| Formula | Case | Functional | Remark | Trap level Et(0/-2) above EV of monoclinic HfO2 [eV] |
|---|---|---|---|---|
| Ge on Hf's site near the interface of monoclinic HfO2(001) on amorphous SiO2 | 0.5 Å into the monoclinic HfO2 from interface 2, at a site bonded to 7 O | TASK | one site in one model; the same calculation in HSE06 missed its lab check | 4.01 |